First-principles data

gaseous Sc(SH)2, name: bis(sulfanyl)scandium
functional: ωB97M-V//ωB97X-D3(BJ)
Sc 4s weight in the excess-electron MO of the relaxed anion: 49 %
Sc 3d weight in the excess-electron MO of the relaxed anion: 36 %
fraction of the excess-electron orbital not spanned by the occupied free-atom shells at the anion equilibrium geometry: 9 %
excess-electron orbital RMS radius (optimised anion): 2.1 Å

gaseous ScI2, name: scandium diiodide
functional: ωB97M-V//ωB97X-D3(BJ)
remark: spin-contaminated
Sc 4s weight in the excess-electron MO of the relaxed anion: 46 %
Sc 3d weight in the excess-electron MO of the relaxed anion: 43 %
fraction of the excess-electron orbital not spanned by the occupied free-atom shells at the anion equilibrium geometry: 11 %
excess-electron orbital RMS radius (optimised anion): 1.9 Å

gaseous Sc(OH)2, name: dihydroxoscandium
functional: ωB97M-V//ωB97X-D3(BJ)
Sc 4s weight in the excess-electron MO of the relaxed anion: 66 %
Sc 3d weight in the excess-electron MO of the relaxed anion: 15 %
fraction of the excess-electron orbital not spanned by the occupied free-atom shells at the anion equilibrium geometry: 17 %
excess-electron orbital RMS radius (optimised anion): 2.6 Å